Q: What does BLYP give for Zr2RuRh [Amm2, no. 38] (remark: doubtful: the cell and its end members may not have kept one structure)?
A: The energy of mixing from ZrRh and ZrRu in the Cmcm structure is -19.68 meV/atom.

Task: estimate the PBEsol result for Ge(I) (site 2 of 2) in a sheet of LiInI4O12 (substituted fraction x = 1/8).
Answer: electron affinity 6.47 eV

Task: estimate the SG4 result for the (0 0 1) face of Nb2WMo8 [C2/m, no. 12] (20.4 Å thin film).
Answer: density of states within about 0.2 eV of the Fermi level 0.712 states/eV per atom

Task: estimate the MACE-MPA-0 (machine-learned potential) result for LaYAgZn [F-43m, no. 216].
Answer: lowest optical phonon at the zone centre (negative if imaginary) 66.68 cm⁻¹

Task: estimate the PBEsol+D3(BJ) result for the (0 0 1) face of cadmium metagermanate [C2/c, no. 15] (10.5 Å thin film).
Answer: electron affinity 5.19 eV

Task: estimate the r²SCAN result for Ca5LaAg4Ga2 [P4/mmm, no. 123] (pair in the middle configuration).
Answer: density of states within about 0.4 eV of the Fermi level 0.649 states/eV per atom

Task: estimate the r²SCAN result for neutral V(Au) in AuInSn [P63mc, no. 186] (24 atoms/cell).
Answer: density of states within about 0.4 eV of the Fermi level 0.399 states/eV per atom

Task: estimate the PBEsol result for neutral Ag(Pt) in CaPt4Ag [F-43m, no. 216] (24-atom simulation cell, with respect to the elemental phases).
Answer: formation energy 0.73 eV

Task: estimate the PBEsol result for a neutral O interstitial in Ba3LaRu2O9 [P63/mmc] (30-atom cell).
Answer: density of states within about 0.4 eV of the Fermi level 0.365 states/eV per atom, spin polarisation near the Fermi level -47.75 %, net spin moment of the cell 5.998 μB and largest spin moment on one atom 0.888 μB

Task: estimate the r2SCAN+SOC result for Zr4SiGe7 [Cm, no. 8].
Answer: formation energy -0.63 eV/atom

Q: What does r²SCAN give for the (0 1 0) face of K2Ag2GeSe4 [Fddd, no. 70] (10.2 Å thin film)?
A: The ionization energy is 5.30 eV.

Q: What does PBEsol give for the (001) surface of tetragonal YNbO4 [I41/a] (8.2 Å film)?
A: The calculated smallest direct gap is 3.838 eV.
Experimentally, bulk YNbO4 (C2/c) has an optical gap of 4.3 eV (luminescence excitation spectrum).